{"formula": "CrCa2F6", "sg": "P21/c", "xc": "r2SCAN+U", "formation energy [eV per atom]": -3.64}
{"formula": "Ti2MnO5", "sg": "C2/c", "xc": "r2SCAN+U", "formation energy [eV per atom]": -2.98}
{"formula": "ScLiCs2Cl6", "sg": "Fm-3m", "xc": "r2SCAN+rVV10", "formation energy [eV per atom]": -2.47}
{"formula": "C18H12CrF6", "sg": "P-1", "xc": "r2SCAN+rVV10", "formation energy [eV per atom]": -0.29}
{"formula": "LiCaSi2", "sg": "Pnma", "xc": "r²SCAN", "formation energy [eV per atom]": -0.45}
{"formula": "iron orthoniobate", "sg": "Pnc2", "xc": "r2SCAN+U", "formation energy [eV per atom]": -2.46}
{"formula": "BiCe3Na4S8", "sg": "R-3m", "xc": "r²SCAN", "formation energy [eV per atom]": -1.79}
{"formula": "Ac2NiScO6", "sg": "C2/m", "xc": "r2SCAN+U", "formation energy [eV per atom]": -3.16}
{"formula": "NbTeO5", "sg": "P1", "xc": "r²SCAN", "formation energy [eV per atom]": -1.89}
{"formula": "Zn3Ta4", "sg": "P6/mmm", "xc": "r²SCAN", "formation energy [eV per atom]": -0.13}
{"formula": "Sn2InCa8", "sg": "C2/m", "xc": "r²SCAN", "formation energy [eV per atom]": -0.50}
{"formula": "RbKMo2N4", "sg": "I-4", "xc": "r²SCAN", "formation energy [eV per atom]": -0.53}
{"formula": "Ir12MnCr3", "sg": "P4/mmm", "xc": "r²SCAN", "formation energy [eV per atom]": -0.25}
{"formula": "In5IrSr", "sg": "P4/mmm", "xc": "r²SCAN", "formation energy [eV per atom]": -0.40}
{"formula": "CoYSrO4", "sg": "Aem2", "xc": "r2SCAN+U", "formation energy [eV per atom]": -2.72}
{"formula": "Ir4Ru2Ni3", "sg": "C2/m", "xc": "r²SCAN", "formation energy [eV per atom]": 0.02}
{"formula": "BaSrAl2Si2", "sg": "P-3m1", "xc": "r²SCAN", "formation energy [eV per atom]": -0.47}
{"formula": "PdTi6C4", "sg": "Cmcm", "xc": "r²SCAN", "formation energy [eV per atom]": -0.87}
{"formula": "Ti5WAl2", "sg": "I4/mmm", "xc": "r²SCAN", "formation energy [eV per atom]": -0.26}
{"formula": "ZnCoLa4", "sg": "P21/m", "xc": "r²SCAN", "formation energy [eV per atom]": -0.08}
{"formula": "IrNa3Br6", "sg": "P21/c", "xc": "r2SCAN+rVV10", "formation energy [eV per atom]": -1.18}
{"formula": "IrSi3P3", "sg": "P1", "xc": "r²SCAN", "formation energy [eV per atom]": -0.42}
{"formula": "Ta3Nb3W2", "sg": "Pmmm", "xc": "r²SCAN", "formation energy [eV per atom]": -0.03}
{"formula": "Ag4GeO5", "sg": "I4", "xc": "r²SCAN", "formation energy [eV per atom]": -0.58}